Compound, Space group, System, Method, Energy of formation [eV]
HfV6P4, P-6m2, "neutral P vacancy (6-fold site), 33-atom cell, from the pure elements", PBEsol, 3.79
In3Ga4AlSb8, "Pm, No. 6", "Ga_{In}⁰ defect (site 2 of 3), relative to the pure elements, supercell of 32 atoms", PET-OMat-S (machine-learned potential), -0.08